DFT results

Task: estimate the r2SCAN result for W2CoB2 (space group Immm).
Answer: highest phonon frequency 698 cm-1, mean phonon frequency 343 cm-1, Debye temperature of the mean phonon frequency 658 K, widest phonon gap 175 cm-1, zero point energy 63.8 meV/atom and isochoric specific heat at 298 K 0.216 J/(g K)

Task: estimate the r2SCAN result for Y3NiAl3Ge2 (space group P-62m).
Answer: highest phonon frequency 337 cm-1, mean phonon frequency 182 cm-1, Debye temperature of the mean phonon frequency 350 K, widest phonon gap 39 cm-1, zero point energy 33.9 meV/atom and isochoric specific heat at 298 K 0.379 J/(g K)